Calculated properties

* YScZn [Pnma]: DFT-r2SCAN electrons per atom (filled shells, Y 4d) 2.6, band centre from the Fermi level (filled shells, Y 4d) -1.45 eV, electrons per atom (filled shells, Sc 3d) 1.9, band centre from the Fermi level (filled shells, Sc 3d) -1.07 eV, electrons per atom (filled shells, Zn 3d) 9.9, band centre from the Fermi level (filled shells, Zn 3d) -7.12 eV
* Fe6RhPd [Cmmm]: DFT-r2SCAN electrons per atom (filled shells, Fe 3d) 6.7, band centre from the Fermi level (filled shells, Fe 3d) -2.93 eV, electrons per atom (filled shells, Rh 4d) 8.4, band centre from the Fermi level (filled shells, Rh 4d) -3.37 eV, electrons per atom (filled shells, Pd 4d) 9.2, band centre from the Fermi level (filled shells, Pd 4d) -4.36 eV
* ScNbAl2 [P4/mmm]: DFT-r2SCAN electrons per atom (filled shells, Sc 3d) 1.9, band centre from the Fermi level (filled shells, Sc 3d) -1.72 eV, electrons per atom (filled shells, Nb 4d) 4.5, band centre from the Fermi level (filled shells, Nb 4d) -1.81 eV, electrons per atom (filled shells, Al 3p) 2.2, band centre from the Fermi level (filled shells, Al 3p) -2.93 eV
* FePd4In [C2/m]: DFT-r2SCAN electrons per atom (filled shells, Fe 3d) 6.4, band centre from the Fermi level (filled shells, Fe 3d) -3.69 eV, electrons per atom (filled shells, Pd 4d) 9.4, band centre from the Fermi level (filled shells, Pd 4d) -2.83 eV, electrons per atom (filled shells, In 5s) 1.1, band centre from the Fermi level (filled shells, In 5s) -6.60 eV
* C4H3ClO4 [P21/c]: r2SCAN+rVV10 electrons per atom (filled shells, Cl 3p) 5.0, band centre from the valence band top (filled shells, Cl 3p) -2.51 eV
* CuScSnS3 [Cmc21]: DFT-r2SCAN electrons per atom (filled shells, Cu 3d) 9.7, band centre from the valence band top (filled shells, Cu 3d) -2.29 eV, electrons per atom (filled shells, Sc 3d) 1.7, electrons per atom (filled shells, Sn 5s) 1.9, band centre from the valence band top (filled shells, Sn 5s) -5.79 eV, electrons per atom (filled shells, Sn 5p) 1.6
* HfNiRhAu [Pmmm]: DFT-r2SCAN electrons per atom (filled shells, Hf 5d) 3.0, band centre from the Fermi level (filled shells, Hf 5d) -4.00 eV, electrons per atom (filled shells, Ni 3d) 8.9, band centre from the Fermi level (filled shells, Ni 3d) -2.20 eV, electrons per atom (filled shells, Rh 4d) 8.4, band centre from the Fermi level (filled shells, Rh 4d) -3.33 eV
* FrEuZnTe3 [Cmcm]: r2SCAN+rVV10 electrons per atom (filled shells, Eu 5d) 1.8, electrons per atom (filled shells, Eu 4f) 6.6, band centre from the Fermi level (filled shells, Eu 4f) -0.60 eV, electrons per atom (filled shells, Zn 3d) 10, band centre from the Fermi level (filled shells, Zn 3d) -6.61 eV, electrons per atom (filled shells, Te 5s) 1.8
* Mn(SCN)2 [C2/m]: r2SCAN+rVV10 electrons per atom (filled shells, Mn 3d) 5.2, band centre from the valence band top (filled shells, Mn 3d) -2.46 eV, electrons per atom (filled shells, C 2p) 2.1, band centre from the valence band top (filled shells, C 2p) -5.07 eV, electrons per atom (filled shells, N 2p) 3.8, band centre from the valence band top (filled shells, N 2p) -4.68 eV
* CsHo3Te5 [Pnma]: r2SCAN+rVV10 electrons per atom (filled shells, Cs 5p) 6.0, band centre from the valence band top (filled shells, Cs 5p) -8.72 eV, electrons per atom (filled shells, Ho 5d) 1.9, electrons per atom (filled shells, Te 5s) 1.7, band centre from the valence band top (filled shells, Te 5s) -10.43 eV, electrons per atom (filled shells, Te 5p) 4.7
* Ta2Mo13 [P-1]: DFT-r2SCAN electrons per atom (filled shells, Ta 5d) 3.9, band centre from the Fermi level (filled shells, Ta 5d) -2.64 eV, electrons per atom (filled shells, Mo 4d) 5.2, band centre from the Fermi level (filled shells, Mo 4d) -2.80 eV
* La6Co2Ru [C2/m]: DFT-r2SCAN electrons per atom (filled shells, La 5d) 2.3, band centre from the Fermi level (filled shells, La 5d) -1.60 eV, electrons per atom (filled shells, La 4f) 0.2, band centre from the Fermi level (filled shells, La 4f) -1.45 eV, electrons per atom (filled shells, Co 3d) 8.0, band centre from the Fermi level (filled shells, Co 3d) -1.48 eV